At the HSE06 hybrid DFT level, a Si atom (bonded to 2 O at 1.64 Å and 2 Si at 2.43 to 2.44 Å; 0.8 Å into the Si from the interface) in a stack of Si(001)–SiO2 interface model 2 (remark: one small model of the interface) shows a net charge on Si from ground-state IAO population analysis of 1.07 e.